Calculated properties

AgO2S2VZn (space group C2)
functional: BLYP
remark: doubtful: it includes the strain energy of another functional's geometry
energy of mixing from AgZnVO4 and AgZnVS4 in the I-4 structure: -9.832 meV/atom